- β-Si3N4(0001) with a mixed termination of 6.0 NH2 nm⁻² and 6.0 NH nm⁻², etch step (*N)2(*NH)Si(CH3) + H2O(g) → (*N)2(*NH)Si(OH) + CH4(g) (H2O replacing CH3), 1.50 nm² cell: r2SCAN+rVV10 change in outward dipole moment per cell after the reaction step and removal of any gaseous product, relative to the surface before the step -0.15 e Å
- H:Si(110) surface, reaction Si(SiH3)4(g) + H* → Si(SiH3)3* + SiH4(g) (exchange with a surface group; the two bonds swap partners) at a surface Si atom, 1.25 nm² cell: r2SCAN+rVV10 change in outward dipole moment per cell from the pre-reaction to the post-reaction surface (any gaseous product removed) -0.11 e Å